First-principles data

Calculations on BaPtZn in P63/mmc with r²SCAN yield a formation energy of -0.74 eV per atom.
With r²SCAN+U, we obtain for KPu2SnCl8 in P2/m a formation energy of -2.04 eV per atom.
Calculations on Gd5Co2O12 in P1 with r²SCAN+U yield a formation energy of -2.83 eV per atom.
With r²SCAN, we obtain for CrCo6Ga5 in Cmmm a formation energy of -0.14 eV per atom.